crystal & space group & theory & remark & result \\
\hline
InxAl1−xAs (x = 0.5625)/InxGa1−xAs (x = 0.6875) heterojunction on InP(001) & - & HSE06 + SOC & - & conduction-band offset (In0.6875Ga0.3125As minus In0.5625Al0.4375As) -0.548 eV; valence-band offset (In0.5625Al0.4375As minus In0.6875Ga0.3125As) -0.268 eV; theoretical band gap Eg of In0.5625Al0.4375As 1.29 eV; theoretical band gap Eg of In0.6875Ga0.3125As 0.477 eV \\
Li2O(111)–W(110) interface & - & r2SCAN+rVV10 & - & vertical distance across the interface 2.73 Å \\
TiMo5 & C2/m & r2SCAN & - & magnetization M 0.00 μB/atom \\
Pm-3m Ni3Si(110) on a Fm-3m Cu(110) substrate, lattice match 3 & - & r2SCAN+rVV10 & - & work of separation W_sep 4.84 J m-2; d_min (film–substrate) 2.43 Å; contact potential difference Φ(Ni3Si) − Φ(Cu) -0.369 eV \\
SrSnxTi1−xO3 (x = 0.5)/SrTiO3 heterojunction on SrTiO3(001) & - & a dielectric-dependent hybrid + SOC & - & valence-band offset (SrSn0.5Ti0.5O3 minus SrTiO3) -0.607 eV; theoretical band gap Eg of SrSn0.5Ti0.5O3 5.31 eV; theoretical band gap Eg of SrTiO3 3.45 eV \\
C2/c Nb2O5(111) on P41212 TeO2(110) & - & r2SCAN+rVV10 & - & work of separation W_sep 0.784 J m-2; d_min (film–substrate) 1.97 Å; potential step due to the interface dipole 0.829 eV \\
Im-3m Fe(110) on Pnma InSbS3(001) & - & r2SCAN+rVV10 with HSE06 band edges & this method failed a lab check: a barrier's change between two metals on one substrate & Schottky barrier height for electrons 0.208 eV; Schottky barrier height for holes 1.94 eV \\
Sc5MoN6 & C2/m & r2SCAN & - & ΔEf -1.91 eV per atom \\
P-3m1 Sm2O2S(01-11) on a P2_1/c Ba2TiO4(001) substrate & - & r2SCAN+rVV10 & - & work of separation W_sep 0.747 J m-2; d_min (film–substrate) 2.33 Å; potential step due to the interface dipole 1.55 eV \\
F-43m ZnS(110) on a Pnma Sr2Ge(100) substrate, lattice match 2 & - & r2SCAN+rVV10 & - & work of separation W_sep 1.01 J m-2; d_min (film–substrate) 2.24 Å; potential step due to the interface dipole 1.48 eV \\
I4_1/a ZrGeO4(001) on a Pn-3m SiC2N4(100) substrate & - & r2SCAN+rVV10 & - & work of separation W_sep 1.05 J m-2; d_min (film–substrate) 1.69 Å; potential step due to the interface dipole -1.36 eV \\
Ir(111) on CaO(110) (rock salt structure) & - & r2SCAN+rVV10 with HSE06 band edges & - & Schottky barrier height for electrons 2.61 eV \\
Pm-3m HoTl(111) on a Fm-3m Cu(111) substrate, lattice match 2 & - & r2SCAN+rVV10 & - & work of separation W_sep 2.41 J m-2; d_min (film–substrate) 2.67 Å; contact potential difference Φ(HoTl) − Φ(Cu) -0.732 eV \\
C2/m Nb2Se(100) on a Pnma LaInO3(001) substrate, lattice match 2 & - & r2SCAN+rVV10 & this method failed a lab check: work of separation & work of separation W_sep 1.85 J m-2 \\
Fm-3m Rh(111) on a P4_2/nmc HfO2(101) substrate & - & r2SCAN+rVV10 & this method failed a lab check: work of separation & work of separation W_sep 1.57 J m-2 \\
Fm-3m Ag(100) on a Fm-3m MgSe(100) substrate & - & r2SCAN+rVV10 & - & d_min (film–substrate) 2.83 Å; potential step due to the interface dipole 0.650 eV \\
Pnma Ca3SiO(001)/Pm-3m LaAlO3(110) interface & - & r2SCAN+rVV10 with HSE06 band edges & - & valence-band offset (Ca3SiO minus LaAlO3) 5.09 eV; conduction-band offset (Ca3SiO minus LaAlO3) 0.773 eV \\
P4_2/mnm MgTa2O6(101) on a R3m InGaZnO4(11-20) substrate & - & r2SCAN+rVV10 & - & work of separation W_sep 1.15 J m-2; d_min (film–substrate) 1.85 Å; potential step due to the interface dipole 0.389 eV \\
BaAu2GeSe4 & I222 & r2SCAN+rVV10 & - & theoretical minimum direct energy gap 0.64 eV \\
Fm-3m Al(111)/R-3c GaF3(0001) & - & r2SCAN+rVV10 with HSE06 band edges & this method failed a lab check: a barrier's change between two metals on one substrate & Schottky barrier height for electrons 1.53 eV; Schottky barrier height for holes 6.23 eV \\
Fd-3m LiGa(110) on an Im-3m Li(110) substrate, lattice match 2 & - & r2SCAN+rVV10 & - & work of separation W_sep 1.37 J m-2; d_min (film–substrate) 2.67 Å; contact potential difference Φ(LiGa) − Φ(Li) 0.813 eV \\
HfN(100)/1L BiOCl & - & r2SCAN+rVV10 with HSE06 band edges & this method failed a lab check: a barrier's change between two contacts, against spectra & Schottky barrier height for holes 4.34 eV \\
Fm-3m Pt(111) on a P-3m1 Hf2N2S(0001) substrate, lattice match 2 & - & r2SCAN+rVV10 & - & d_min (film–substrate) 2.04 Å; potential step due to the interface dipole 1.08 eV \\
Au contact on Cd2SeTe(001) & - & r2SCAN & - & interface energy 0.606 J m-2 \\